Calculated properties

C3Si [Pmma, orthorhombic], biaxial ε∥ = +3%, (001) plane by rSCAN => elastic strain energy 25.05 meV/atom, direction-averaged in-plane stress σip (positive for tension) 17.11 GPa
Mo2S2SeTe, freestanding sheet, +2.4% equibiaxial in-plane strain by DFT (LDA) => elastic strain energy 14.59 meV/atom, avg. in-plane σ2D (tension > 0) 3.287 N/m
Mg4RbSb3 [P4/mmm, tetragonal], uniaxially strained by -1% along [001] by SevenNet-0 (machine-learned potential) => elastic strain energy 0.211 meV/atom, longitudinal stress in uniaxial tension (+) or compression (−) -0.211 GPa
Zn3STe2 [C222, orthorhombic], biaxial ε∥ = -0.75%, (001) plane by DFT-r2SCAN => elastic strain energy 1.000 meV/atom, direction-averaged in-plane stress σip (positive for tension) -0.780 GPa
ordered Sn0.1875Ge0.75Si0.0625 [R3m, rhombohedral], biaxial ε∥ = -0.8%, (0001) plane by DFT-r2SCAN => elastic strain energy 1.520 meV/atom, direction-averaged in-plane stress σip (positive for tension) -1.244 GPa
Ni3Co3Fe [P63/m, hexagonal], biaxial ε∥ = -1.2%, (0001) plane by EAM (force field) => elastic strain energy 3.714 meV/atom, direction-averaged in-plane stress σip (positive for tension) -4.670 GPa
α-W, uniaxially strained by -1% along [110] by EAM (force field) => elastic strain energy 2.007 meV/atom, longitudinal stress in uniaxial tension (+) or compression (−) -4.158 GPa
CaGe4O9 [C2, monoclinic], biaxial ε∥ = -1%, (010) plane by rigid-ion Morse (force field) => elastic strain energy 1.805 meV/atom, direction-averaged in-plane stress σip (positive for tension) -2.220 GPa
SnLa2Br2 [R-3m, rhombohedral], under biaxial strain of +2% in the (0001) plane, other dimensions fixed by PET-OMat-S+D3(BJ) (machine-learned potential) => elastic strain energy 5.557 meV/atom, direction-averaged in-plane stress σip (positive for tension) 1.245 GPa
SnCaCl4 [C2/m, monoclinic], biaxial ε∥ = +3.6%, (100) plane by rev-vdW-DF2 => elastic strain energy 9.769 meV/atom, direction-averaged in-plane stress σip (positive for tension) 1.599 GPa
SnHf4S3Se7 [P3m1, trigonal], uniaxially strained by +0.8% along [1-100] by rev-vdW-DF2 => elastic strain energy 0.516 meV/atom, longitudinal stress in uniaxial tension (+) or compression (−) 0.902 GPa
alpha-Al4SiC4, uniaxially strained by -2% along [0001] by DFT-PBEsol => elastic strain energy 5.470 meV/atom, longitudinal stress in uniaxial tension (+) or compression (−) -7.812 GPa
AlGa3N3P [R3m, rhombohedral], biaxial ε∥ = -1%, (0001) plane by SevenNet-l3i5+D3(BJ) (machine-learned potential) => elastic strain energy 2.096 meV/atom, direction-averaged in-plane stress σip (positive for tension) -2.667 GPa
spinel Sc2MgS4, uniaxially strained by -1.5% along [001] by PET-MAD-S 1.6 (machine-learned potential) => elastic strain energy 0.883 meV/atom, longitudinal stress in uniaxial tension (+) or compression (−) -0.833 GPa
SnS [P21/m, monoclinic], biaxial ε∥ = +3%, (010) plane by PET-MAD-S 1.6 (machine-learned potential) => elastic strain energy 4.770 meV/atom, direction-averaged in-plane stress σip (positive for tension) 0.898 GPa
Ga2Ni2LaMg [P-3m1, trigonal], biaxial ε∥ = +2.4%, (0001) plane by DFT (LDA) (remark: doubtful) => elastic strain energy 12.47 meV/atom
Zn3In2Se6 [R3], +2.25% uniaxial strain along [11-20] by MACE-MPA-0 (machine-learned potential) => elastic strain energy 2.185 meV/atom, longitudinal stress in uniaxial tension (+) or compression (−) 1.169 GPa
anatase TiO2 [I41/amd, tetragonal], under biaxial strain of -3% in the (001) plane, other dimensions fixed by DFT-PBEsol => elastic strain energy 36.75 meV/atom, direction-averaged in-plane stress σip (positive for tension) -18.22 GPa
Li2Au2SeS [C2/m], +0.5% biaxial strain in the (010) plane by DFT-r2SCAN => elastic strain energy 0.194 meV/atom, direction-averaged in-plane stress σip (positive for tension) 0.231 GPa
HgPb5Se6 [C2/m, monoclinic], biaxial ε∥ = +1.5%, (001) plane by PET-OMAD-S (machine-learned potential) => elastic strain energy 1.884 meV/atom, direction-averaged in-plane stress σip (positive for tension) 0.732 GPa
ordered Ge0.5Si0.5O2 [I41md, tetragonal], biaxial ε∥ = -3%, (001) plane by DFT-PBEsol => elastic strain energy 23.05 meV/atom, direction-averaged in-plane stress σip (positive for tension) -15.16 GPa
C6H6N4O2 [P-1], -1% biaxial strain in the (100) plane by rVV10 => elastic strain energy 0.135 meV/atom, direction-averaged in-plane stress σip (positive for tension) -0.462 GPa
Au2U [Cmmm, orthorhombic], biaxial ε∥ = +1%, (001) plane by SevenNet-l3i5 (machine-learned potential) => elastic strain energy 2.999 meV/atom, direction-averaged in-plane stress σip (positive for tension) 2.251 GPa
CuNi2Pd4Co [P4mm, tetragonal], biaxial ε∥ = +2%, (001) plane by SevenNet-0 (machine-learned potential) => elastic strain energy 2.090 meV/atom, direction-averaged in-plane stress σip (positive for tension) 1.020 GPa
TaW3Si8 [C2/m], +1.2% shear strain between [001] and [010] by PET-OMAD-S (machine-learned potential) => elastic strain energy 0.970 meV/atom, τ 1.860 GPa
Hg2Cd2S3Se [Pm, monoclinic], biaxial ε∥ = -0.75%, (010) plane by DFT (LDA) => elastic strain energy 0.670 meV/atom, direction-averaged in-plane stress σip (positive for tension) -0.566 GPa
C10H10O2S2 [C2/c, monoclinic], biaxial ε∥ = -0.75%, (010) plane by r2SCAN+D3(BJ) => elastic strain energy 0.126 meV/atom, direction-averaged in-plane stress σip (positive for tension) -0.270 GPa
Zn4Cd3SSe6 [Cm, monoclinic], uniaxially strained by +0.75% along [010] by PET-OMat-S (machine-learned potential) => elastic strain energy 0.273 meV/atom, longitudinal stress in uniaxial tension (+) or compression (−) 0.443 GPa
Sc3S [Cmcm, orthorhombic], uniaxially strained by -3% along [010] by MACE-MPA-0 (machine-learned potential) => elastic strain energy 3.690 meV/atom, longitudinal stress in uniaxial tension (+) or compression (−) -2.064 GPa
Sc4TiCd5 [P4/mmm], +0.5% biaxial strain in the (110) plane by DFT-r2SCAN (remark: doubtful) => elastic strain energy 0.568 meV/atom, direction-averaged in-plane stress σip (positive for tension) 0.818 GPa
Pb2ScBiO6 [R-3], +1.5% uniaxial strain along [0001], other dimensions held by DFT-r2SCAN => elastic strain energy 1.249 meV/atom, longitudinal stress in uniaxial tension (+) or compression (−) 2.342 GPa
RuLaBa2O6 [R-3, rhombohedral], uniaxially strained by -0.8% along [1-100] by SevenNet-l3i5 (machine-learned potential) => elastic strain energy -0.220 meV/atom, longitudinal stress in uniaxial tension (+) or compression (−) -0.006 GPa